Calculated properties

## CrSe (#63)
r2SCAN results
DOS within ~0.4 eV of E$_{F}$: 0.394 states/eV per atom
spin polarization ratio near the Fermi energy: 96.31 %
maximum local spin moment: 3.894 μB
experimental value: CrSe (phase not stated): ordered moment 2.9 μB (for Cr, in the basal plane, only the component perpendicular to c; non-collinear umbrella structure, total moment is larger, neutron diffraction)

## Zr$_{6}$MnSn$_{2}$ (#189), at 8 GPa
r2SCAN results
(V − V$_{0}$)/V$_{0}$: -6.153 %

## H$_{4}$NI (#129)
r²SCAN+D3(BJ) results
G$_{Hill}$: 8.61 GPa
aggregate Young's modulus Y (VRH): 21.41 GPa
C$_{11}$: 25.67 GPa
C$_{12}$: 14.10 GPa
C$_{13}$: 5.22 GPa

## C$_{6}$H$_{8}$As$_{2}$O$_{4}$ (#14)
HSE06+D3(BJ) results
ΔE$_{f}$: -0.27 eV atom⁻¹